Calculated properties

α-cristobalite SiO$_{2}$(101) with 4.9 Q³ silanols/nm², O atom (in ClH2HfO2; bonded to H and Hf; one of 2 alike) of the adsorbed product of the step O-HfCl2(OH)* + H2O → O-HfCl(OH)2* + HCl (earlier: HfCl4 binds at O-H and loses Cl as HCl, then H2O replaces the grafted group's Cl with OH, releasing HCl), coverage = 0.61/nm2; r2SCAN ΔSCF on r2SCAN+rVV10 geometries (remark: not checked against measurements; the product may have lower forms); core-level O 1s binding-energy shift (relative to O bonded to 2 H in gaseous H2O) -1.97 eV; initial-state part of the O 1s shift (relative to O bonded to 2 H in gaseous H2O) 0.48 eV; final-state (screening) part of the O 1s shift (relative to O bonded to 2 H in gaseous H2O) -2.45 eV
amorphous multicomponent oxide with In, Ga and Zn cations in a mole ratio of 10:1:1, O atom (neighbours In at 2.11 Å (which has 5 O), In at 2.23 Å (6 O), In at 2.25 Å (5 O), In at 2.42 Å (5 O); 2.62 Å from the defect) at an O vacancy (charge 0; the missing O was bonded to 3 In; nearest metals In at 1.8 Å, In at 1.8 Å, In at 3.0 Å, In at 3.2 Å and In at 3.5 Å); LAK ΔSCF on r2SCAN geometries (remark: not checked against measurements; a learned potential made the glass); core-level O 1s binding-energy shift (relative to its element's mean in the defect-free film) -0.20 eV
amorphous In-Ga-Zn oxide (In:Ga:Zn = 1:1:2), O atom (neighbours Zn at 1.90 Å (which has 3 O), Zn at 1.98 Å (4 O), Zn at 2.00 Å (4 O), In at 2.24 Å (6 O); 2.55 Å from the defect) at an O vacancy (charge +2; the missing O was bonded to 2 In and 2 Zn; nearest metals Zn at 2.1 Å, In at 2.1 Å, In at 2.5 Å, Zn at 2.7 Å and Zn at 3.3 Å); LAK ΔSCF on r2SCAN geometries (remark: not checked against measurements; a learned potential made the glass; without the cell's charged background, about 0.2 eV higher per unit of positive charge); core-level O 1s binding-energy shift (relative to its element's mean in the defect-free film) 0.31 eV
amorphous multicomponent oxide with In, Ga and Zn cations in a mole ratio of 2:1:1, O atom (of a hydroxyl; neighbours Zn at 2.10 Å (which has 4 O), In at 2.21 Å (5 O), In at 2.28 Å (5 O); H at 1.007 Å; 1.01 Å from the defect) at interstitial H (charge +1; as a hydroxyl; nearest metals Ga at 2.5 Å, Zn at 2.6 Å, In at 2.7 Å, Zn at 2.8 Å and In at 3.0 Å); r2SCAN ΔSCF (remark: a learned potential made the glass; includes a lasting rearrangement of the glass; without the cell's charged background, about 0.2 eV higher per unit of positive charge); core-level O 1s binding-energy shift (relative to its element's mean in the defect-free film) 1.12 eV
amorphous InGaZnO$_{4}$ (a-InGaZnO$_{4}$), O atom (of a hydroxyl; neighbours Zn at 2.05 Å (which has 4 O), Zn at 2.09 Å (5 O), In at 2.28 Å (6 O); H at 0.971 Å; 0.97 Å from the defect) at interstitial H (charge +1; as a hydroxyl; nearest metals Zn at 2.3 Å, Zn at 2.3 Å, Zn at 2.5 Å, In at 2.6 Å and Ga at 2.9 Å); LAK ΔSCF on r2SCAN geometries (remark: a learned potential made the glass; without the cell's charged background, about 0.2 eV higher per unit of positive charge); core-level O 1s binding-energy shift (relative to its element's mean in the defect-free film) 2.09 eV
amorphous multicomponent oxide with In, Ga and Zn cations in a mole ratio of 4:2:3, O atom (of a hydroxyl; neighbours Zn at 1.93 Å (which has 4 O), Zn at 2.20 Å (4 O), In at 2.37 Å (3 O); H at 0.994 Å; 0.99 Å from the defect) at interstitial H (charge -1; as a hydroxyl; nearest metals Zn at 2.5 Å, Zn at 2.5 Å, In at 2.6 Å, In at 2.9 Å and In at 3.0 Å); LAK ΔSCF on r2SCAN geometries (remark: a learned potential made the glass; it may ionize in a larger cell; metals trap two of the electrons, and in HSE06 such forms are almost never as stable as charge +1; without the cell's charged background, about 0.2 eV higher per unit of positive charge); core-level O 1s binding-energy shift (relative to its element's mean in the defect-free film) 1.12 eV
Al$_{2}$O$_{3}$ layer on the (0001) surface of Al$_{0.25}$Ga$_{0.75}$N, O atom (bonded to 4 Al at 1.85 to 1.97 Å; 2.2 Å from the defect's centre; 2.6 Å into the amorphous Al2O3 from the interface at the Ga face (0001) of Al0.25Ga0.75N) at an O vacancy (charge 0; 0.8 Å into the amorphous Al2O3 from the interface at the Ga face (0001) of Al0.25Ga0.75N) in a stack; PBEsol ΔSCF on HSE06 geometries (remark: atoms' shifts narrowly missed their lab check; one small model of the interface; the glass has partly ordered); core-level O 1s binding-energy shift (relative to the mean line inside the amorphous Al2O3 without the defect) 0.89 eV; initial-state part of the O 1s shift (relative to the mean line inside the amorphous Al2O3 without the defect) 1.12 eV; final-state (screening) part of the O 1s shift (relative to the mean line inside the amorphous Al2O3 without the defect) -0.23 eV
SiO$_{2}$/Si(111), O atom (bonded to 2 Si at 1.62 to 1.63 Å with an angle of 120°; 2.7 Å from the defect's centre; 5.8 Å into the amorphous SiO2 from the interface) at an O vacancy (charge 0; 5.1 Å into the amorphous SiO2 from the interface) in a stack; HSE06 ΔSCF (remark: atoms' shifts narrowly missed their lab check; one small model of the interface); core-level O 1s binding-energy shift (relative to the same atom without the defect) 0.15 eV